1,3-dimethylimidazol-2-ylidene adsorbed on bare Co(0001) (adsorbed as the whole molecule, 1.19 per square nanometre) was studied in vdW-DF2 (remark: the same calculation in r2SCAN+rVV10 missed its lab check), where its energy of adsorption, negative when adsorption is favorable equals -1.34 eV. The recoil ejection of Si from the surface of bare Si(111), with adatoms and rest atoms (2×2) (kick along the outward normal to the Si atom, which has 3 Si-Si bonds to the surface and lies 0.70 Å below the highest atom, 1.54 nm² cell at 0 K, one trajectory after a recoil of 7.681 eV) was studied in r²SCAN molecular dynamics, where its height of the Si atom above its initial position at 7.55 fs equals 0.54 Å, its height of the Si atom above its initial position at 16 fs equals 1.07 Å, its height of the Si atom above its initial position at 24.59 fs equals 1.51 Å, its height of the Si atom above its initial position at 38.27 fs equals 2.03 Å, its height of the Si atom above its initial position at 57.26 fs equals 2.56 Å and its height of the Si atom above its initial position at 80.94 fs equals 3.05 Å. Within r2SCAN, an aluminum-on-arsenic antisite defect (Al$_{\mathrm{As}}$) in aluminium arsenide (ground-state configuration in each charge state) (remark: not checked against measurements) is found to have a P$_{min}$ (q = 0), lowest principal value of the elastic dipole tensor P$_{ij}$ (P > 0 for expansion) of 3.0 eV, an intermediate principal elastic dipole component, charge 0 (sign convention: positive = expansive) of 3.0 eV and a largest principal value of the elastic dipole tensor in charge state 0 (positive for lattice expansion) of 7.7 eV. gaseous SiN (name: silicon mononitride) was studied in PBE0-D3(BJ)//ωB97X-D3(BJ) (remark: this method's mean absolute error is over its lab check's limit), where its electron affinity (adiabatic) equals 2.76 eV.